First-principles data

We ran ωB97M-V/SMD//B3LYP-D4 with no outer waters on the aqueous species Cr(CH₃N₅)(OH)(H₂O)₄²⁺ (octahedral, quartet, ligand bound by 1 ring N, protonated at ring N; ligand, in any protonation state: 5-aminotetrazolate) and found that its intrinsic atomic orbital (IAO) charge of the Cr atom is 1.53 e, its intrinsic atomic orbital charge on the 5-aminotetrazolate ligand is 0.25 e, its mean IAO partial charge on the H₂O ligands is 0.18 e, its q_IAO(OH ligand) is -0.51 e, its IAO charge on the most positive H is 0.448 e and its Cr spin population is 2.92.
We ran ωB97M-V/SMD//B3LYP-D4 with no outer waters on aqueous [Cr(C3H4N2)(H2O)5]³⁺ (octahedral, quartet, ligand bound by 1 ring N, protonated at ring N; ligand, in any protonation state: imidazole) and found that its intrinsic atomic orbital (IAO) charge of the Cr atom is 1.59 e, its intrinsic atomic orbital charge on the imidazole ligand is 0.33 e, its mean IAO partial charge on the H₂O ligands is 0.22 e, its IAO charge on the most positive H is 0.455 e and its Cr spin population is 2.96.
We ran ωB97M-V/SMD//B3LYP-D4 with no outer waters on the aqueous species Cr(NH₃)₄(OH)(H₂O)²⁺ (spin-3/2 octahedral complex) and found that its intrinsic atomic orbital (IAO) charge of the Cr atom is 1.48 e, its mean charge on an ammine (NH3) ligand from intrinsic atomic orbital analysis is 0.24 e, its net IAO charge on the coordinated water molecule is 0.17 e, its q_IAO(OH ligand) is -0.59 e, its IAO charge on the most positive H is 0.441 e and its Cr spin population is 3.00.
When aqueous [CrO2F3(OH)]²⁻ (distorted octahedral, singlet) is calculated with ωB97M-V/SMD//B3LYP-D4 with no outer waters, the intrinsic atomic orbital (IAO) charge of the Cr atom is 1.54 e, the average F ligand charge (IAO) is -0.72 e, the q_IAO(OH ligand) is -0.46 e, the average net charge per oxo ligand from IAO population analysis is -0.45 e and the IAO charge on the most positive H is 0.382 e.